crystal & space group & system & theory & result & experimental value \\
\hline
rhombohedral Mo$_2$As$_2$O & R-3m & uniaxial [0001] strain of +3% & PET-MAD-S 1.6 (machine-learned potential) & volume 20.4 Å³ per atom & - \\
diamond cubic Si & Fd-3m & - & GW (G₀W₀@PBE) & calculated smallest direct gap 3.214 eV & smallest direct gap = 3.4 eV (diamond, approximate) \\
monoclinic MnFeGe$_2$ & P2$_1$ & uniaxial [100] strain of -1.6% & LDA & density of states within about 0.2 eV of the Fermi level 0.901 states/eV per atom; spin polarisation near the Fermi level -42.80 %; largest spin moment on one atom 1.815 μB & - \\
trigonal ScCu$_2$GaO$_4$ & P-3m1 & P = 6 GPa & r²SCAN0 & calculated band gap 3.74 eV & - \\